Calculated properties

compound	space group	case	method	remark	result
(112̄0) Sc₂N surface	P6₃mc, #186	9.6 Å film	r²SCAN	-	work function Φ 3.1 eV
MgCu₂V₂O₈	C2/m, #12	F on the O site (F_O) (next to 2 Cu and 1 V), 1 in 16	GGA-PBEsol	not the ground state	mean density of states in a window of roughly ±0.4 eV centred on EF 0.235 states/eV per atom; spin polarization around the Fermi energy -56.70 %; total magnetic moment per cell 2.96 μ_B; maximum local spin moment 0.507 μ_B
Hf₃Pd₂NiGaAl₂	-	(010) film, about 12 Å thick ({10-10} on the underlying hexagonal axes)	MGGAC	-	work function Φ 4.2 eV
ScI₃	R3̄, #148	-	MACE-MPA-0+D3(BJ) (machine-learned potential)	-	V/N 37 A^3/atom
SrNiCuSi	P6̄m2, #187	-	GGA-PBEsol	without LO-TO splitting	maximum zone-center phonon frequency (no LO-TO splitting) 357 cm⁻¹
Fe₆SnSi	P4/mmm, #123	Ge on the Sn site (Ge_Sn), 1 in 4	GGA-PBEsol	-	substitutional energy -0.8 eV
Ta4Nb4Mo	I4/mmm	-	GGA-PBEsol	-	single-crystal elastic constant C33 305.1 GPa; single-crystal elastic constant C44 37.91 GPa; ν (Hill average) 0.386; longitudinal wave velocity of the polycrystalline aggregate 4.606 km s⁻¹; S-wave velocity of the polycrystalline material 1.987 km s⁻¹; Debye temperature (elastic) 258.5 K
Mn₂FePtNi₆Pd₂	P1, #1	-	r²SCAN	-	mean density of states in a window of roughly ±0.4 eV centred on EF 0.532 states/eV per atom; spin polarization around the Fermi energy -42.51 %; maximum local spin moment 3.849 μ_B; mixing enthalpy with respect to Cm Mn₂FePtNi₈ and Cm Mn₂FePtPd₈ 32.83 meV per atom
LaRhGe	-	(11-20) film, about 8 Å thick (on the ordered crystal's own axes)	DFT-LDA	-	theoretical energy band gap 0.0 eV
Ni5GaSe2	-	neutral Se vacancy in a sheet, 32-atom cell	r²SCAN	-	z_max − z_min of the atomic positions 6.444 angstrom; average outward displacement of the defect's nearest neighbors -0.017 angstrom; largest displacement magnitude among host-lattice atoms 0.045 angstrom
(100) Zr₂TiSi₂ surface	P4/mbm, #127	6.8 Å film	HISS	-	work function Φ 3.5 eV
Sc3HfPd4	R-3m	(11-20) surface, 6.9 Å film	HSE	doubtful: it includes the strain energy of another functional's geometry	surface energy 1.3 J/m^2
Na₃Mg₂BiO₆	C2/m, #12	neutral Mg vacancy (V_Mg), 36-atom cell	HSE	-	theoretical largest spacing between adjacent energy levels near the Fermi level 2.916 eV; theoretical occupied-unoccupied gap 0.062 eV; total magnetic moment per cell 2 μ_B; maximum local spin moment 0.422 μ_B
La₂RuSi	R3m, #160	-	HSE	doubtful: it includes the strain energy of another functional's geometry	E_form -0.6 eV/atom
ErMn2Ge2	I4/mmm	(100) surface, 7.8 Å film	r²SCAN	doubtful: the cell isn't fully relaxed	mean density of states in a window of roughly ±0.2 eV centred on EF 0.950 states/eV per atom; spin polarization around the Fermi energy -46.02 %; maximum local spin moment 3.947 μ_B
Hf₃Ti₂S₅Se₅	Cm, #8	sheet, 1 layer	BEEF-vdW	doubtful: it includes the strain energy of another functional's geometry	E_form -1.3 eV/atom
(100) Sr₂Cu₂ZnO₂Se₂ surface	I4/mmm, #139	6.0 Å film	GGA-PBEsol	-	surface energy 0.8 J/m^2
(001) TiAu₂Zn₂ surface	Cmcm, #63	8.6 Å film	BEEF-vdW	-	work function Φ 4.6 eV
Mg2Pd3Sn3	P63/mcm	Cd substituting for Mg, 1 in 8	r²SCAN+SOC	doubtful: it includes the strain energy of another functional's geometry	substitutional energy 0.6 eV
HfZrCl8	P2	-	r²SCAN+D3(BJ)	-	crystal density 3.395 g cm⁻³; mean nearest-neighbour distance 2.380 angstrom; a-axis length 6.195 angstrom; b-axis length 7.333 angstrom; unit-cell parameter c 6.301 angstrom; lattice angle β of the conventional cell 109.0 degrees
Ti₃AlC	R3̄m, #166	Tl on the Al site (Tl_Al), 1 in 7	PET-OMat-S (machine-learned potential)	-	substitutional energy 0.7 eV
Zr₆PtSb₂	P31m, #157	In on the Sb site (In_Sb), 1 in 12	HSE12	-	mean density of states in a window of roughly ±0.4 eV centred on EF 0.464 states/eV per atom
La3Pt4Ge4	Immm	neutral Ge interstitial, 33-atom cell	HSE	-	mean density of states in a window of roughly ±0.4 eV centred on EF 0.447 states/eV per atom
Cd₂Zn₃Se₅	Cm, #8	Cu on the Zn site (Cu_Zn) (site 1 of 2), 1 in 9	HSE	-	theoretical largest spacing between adjacent energy levels near the Fermi level 1.686 eV; theoretical occupied-unoccupied gap 0.000 eV